Simulation summary

| crystal | space group | theory | remark | result |
|---|---|---|---|---|
| LaSnO | No. 129 | r2SCAN+rVV10 | - | enthalpy of formation -2.40 eV/atom |
| Pd₄Au₃In (114) | No. 139 | r²SCAN | on (114), next to In and Pd | ΔE‡_diss from O₂(g) (r²SCAN) 0.46 eV; dissociation barrier of adsorbed O₂ (r2SCAN) 0.942 eV; r2SCAN saddle-point energy for O₂ dissociation 0.46 eV |
| HfTiN | No. 156 | r²SCAN | - | calculated electronic band gap 0.00 eV |
| SrSb₂ | No. 12 | r²SCAN | - | average volume per atom 34.5 Å³/atom |